- CaV2O6 (C2/m, No. 12), Cl_O defect, 4i site at (0.09, 0, 0.73), under the growth conditions most favorable for the defect: r2SCAN with HSE06 band edges defect formation enthalpy with the Fermi energy at midgap 0.43 eV
- C2/m CoGe(001) on Pnnm NiSb2(110): r2SCAN+rVV10 (remark: the work of separation and contact potential missed their lab checks) ideal work of separation 2.38 J m-2, ΔΦ (CoGe relative to NiSb2) -0.54 eV